DFT results

crystal  space group  case  functional  remark  result
monoclinic FI2KSn  P2_1/m, #11  under biaxial strain of +3% in the (001) plane  DFT-LDA  -  strain energy Es 4.445 meV/atom; average in-plane stress (σxx + σyy)/2 (tensile > 0) 0.722 GPa
O1-NiO2  P-3m1, #164  uniaxial [1-100] strain of -1.6%  DFT-LDA  doubtful: it relaxed to a cell whose proportions differ from the given one's by over 8%  strain energy Es 2.611 meV/atom; σ_uniaxial (tensile > 0) -5.535 GPa
trigonal GeS2  P3_121, #152  under biaxial strain of -0.75% in the (0001) plane  optB88-vdW  -  strain energy Es 0.574 meV/atom; average in-plane stress (σxx + σyy)/2 (tensile > 0) -0.531 GPa
monoclinic AlAs3NSb3  Cm, #8  biaxially strained by +3% in the (001) plane, cell otherwise fixed  DFT-LDA  -  strain energy Es 12.11 meV/atom; average in-plane stress (σxx + σyy)/2 (tensile > 0) 2.530 GPa
rhombohedral ordered Mg0.5Hg0.5O  R-3m, #166  uniaxial [1-100] strain of +1%  DFT (PBEsol)  -  strain energy Es 0.408 meV/atom; σ_uniaxial (tensile > 0) 1.216 GPa
orthorhombic AsGa2In2N3  Pmm2, #25  under biaxial strain of +3.6% in the (010) plane  GFN1-xTB (tight binding)  -  strain energy Es 18.16 meV/atom; average in-plane stress (σxx + σyy)/2 (tensile > 0) 4.410 GPa
Sr2Ga2Al2TeS7  Cm  +2.4% uniaxial strain along [100], other dimensions held  r2SCAN meta-GGA  -  strain energy Es 2.380 meV/atom; σ_uniaxial (tensile > 0) 1.233 GPa
orthorhombic CsPbBr3  Pnma  +2.4% uniaxial strain along [100]  DFT-LDA  -  strain energy Es 1.056 meV/atom; σ_uniaxial (tensile > 0) 0.401 GPa